Calculated properties

Within PBEsol, Li2Cd2NAs in R3m (in the unit cell of Li2Cd2NP) is found to have a calculated band gap of 0.0 eV.

Within PBEsol, WS3 in P4/ncc is found to have a calculated band gap of 0.9 eV.

ZrTaCN in P3m1 was studied in PBEsol, where its calculated band gap equals 0.0 eV.

Sr3HfTi2O9 in P-3m1 was studied in LDA, where its calculated band gap equals 2.2 eV.

GaInY2N4 in P4/mmm was studied in PBE, where its calculated band gap equals 0.0 eV.

Within LDA, SnGe13 in Cm ((010) plane strained biaxially by -2%) (remark: doubtful: so small a gap may close between the k-points) is found to have a calculated band gap of 0.0 eV.

Within PBEsol, Pb4Sb2O in I4/mmm (in the unit cell of Ca4Sb2O) is found to have a calculated band gap of 0.0 eV.

Within PBE+D3(BJ), a two-dimensional structure of Ga2SeS is found to have a calculated band gap of 2.4 eV.